r2SCAN ΔSCF on r2SCAN+rVV10 geometries gives a surface Ir atom (bonded to 9 Ir, and to Br of the adsorbate; 1.2 Å below the adsorbate-free surface's top heavy atom; one of 5 alike) beside reacted TiBr4 (split into Br3Ti (on Ir and O) and Br (on Ir)) on Ir(111) surface with a 1/4 ML (2×2) oxygen overlayer in fcc hollow sites (0.98 nm⁻² coverage) (remark: its lab check passed, but had no case like this; other products may be lower) an EB(Ir 4f7/2) (EF = 0, calibrated to one experimental line) of 60.48 eV, an Ir 4f7/2 core-level shift with respect to the substrate line of -0.33 eV, an Ir 4f7/2 CLS in the initial-state approximation, relative to the substrate peak of -0.38 eV and a final-state component of the Ir 4f7/2 CLS (referenced to the substrate line) of 0.05 eV.